[DFT (r2SCAN)] Sn6Mn6Mg [#191]: energy cost of the most favourable interchange of two atoms of different species = 0.63 eV
[DFT (r2SCAN)] Pd5TbGe [#123]: energy cost of the most favourable interchange of two atoms of different species = 2.93 eV
[DFT (r2SCAN)] Co4GeB [#62]: energy cost of the most favourable interchange of two atoms of different species = 1.51 eV
[DFT (r2SCAN)] LiZr3Co8 [R3m]: energy cost of the most favourable interchange of two atoms of different species = -0.49 eV
[DFT (r2SCAN)] GaPtNi [#12]: energy cost of the most favourable interchange of two atoms of different species = 0.28 eV
[DFT (r2SCAN)] ordered Cd0.8Zn0.2Te [#160]: energy cost of the most favourable interchange of two atoms of different species = -0.19 eV
[r²SCAN+rVV10] BaLiAs [#187] (remark: another defect is cheaper): energy cost of the most favourable interchange of two atoms of different species = 2.92 eV
[DFT (r2SCAN)] CdDy2Te4 [#227]: energy cost of the most favourable interchange of two atoms of different species = 1.46 eV
[DFT (r2SCAN)] Al2Mg2Po5 [#5], elements: metals: energy cost of the most favourable interchange of two atoms of different species = 0.19 eV
[r²SCAN+U] Ni2Li3SbO6 [#12], elements: metals: energy cost of the most favourable interchange of two atoms of different species = 0.43 eV
[DFT (r2SCAN)] Ga3Ni12W [#123]: energy cost of the most favourable interchange of two atoms of different species = -0.56 eV
[r²SCAN+rVV10] BaCaBi3 [Pnna]: energy cost of the most favourable interchange of two atoms of different species = 0.39 eV